First-principles data

CdSiAs2 (Pna21)
functional: r²SCAN
ΔHf: -0.2 eV per atom
measured: CdSiAs2 (I-42d): formation enthalpy -74.5 kJ/mol

MgAl2P2S (Pmn21)
functional: HSEsol
ΔHf: -1.0 eV per atom

Ti4Ge4AsTe3 (P4mm)
functional: r²SCAN
ΔHf: -0.6 eV per atom

TiZnAl17As19 (P1)
functional: r2SCAN+rVV10
ΔHf: -0.6 eV per atom

Zr2O(AsO4)2 (C2/m)
functional: r²SCAN
ΔHf: -2.5 eV per atom

CaHfTeO6 (Pna21)
functional: r²SCAN
ΔHf: -2.6 eV per atom

CaMg30CrO32 (P4/mmm)
functional: r2SCAN+U
ΔHf: -3.0 eV per atom

YOsAl2 (Cmcm)
functional: r²SCAN
ΔHf: -0.5 eV per atom

ordered Mg0.5Zn0.5As (C2/m)
functional: r2SCAN+rVV10
ΔHf: -0.3 eV per atom

LiB5C27N4 (Pmm2)
functional: r²SCAN
ΔHf: -0.3 eV per atom

CaUSb2 (R-3m)
functional: r²SCAN
ΔHf: -0.9 eV per atom

Zr2Te (P4/nmm)
functional: r2SCAN+rVV10
ΔHf: -0.7 eV per atom